Simulation summary

Task: estimate the r2SCAN+rVV10 result for the etch step (*Si)2(*SiF)CF + F2(g) → (*Si)(*SiF)CF2 + *SiF (F2 breaking the C-Si back bond; C in place of the reacting Si atom) on silicon (100) surface in the 2×1 reconstruction with one fluorine atom at each end of every dimer (supercell cross-section 1.18 nm²).
Answer: change in zero-point energy from the separated reactants to the product 0.10 eV